{"formula": "glassy ZrF4", "case": "reaction Zr(NMe2)3* + F* → Zr vacancy + ZrF(NMe2)3(g) at a top Zr atom (originally bonded to 6 F), 1.39 nm^2 surface supercell", "xc": "ωB97M-V//r²SCAN+rVV10", "remark": "not checked against measurements; a state may be metastable; one site of one small amorphous model", "energy required for desorption of the etch product [eV]": 3.35}
{"formula": "A-type lanthanum oxide", "case": "hydrogen interstitial complexed with a zirconium-for-lanthanum substitution (H_{i}–Zr_{La}), ground-state configuration in each charge state", "xc": "HSE06 hybrid DFT", "remark": "not checked against measurements", "lowest eigenvalue of the elastic dipole tensor in charge state 0 (positive for lattice expansion) [eV]": -2.2, "P2 (q = 0), elastic dipole tensor eigenvalue with P1 ≤ P2 ≤ P3 (positive for expansion) [eV]": 0.6, "highest principal component of the elastic dipole tensor, P_max (charge state 0, positive for expansion of the host) [eV]": 4.6}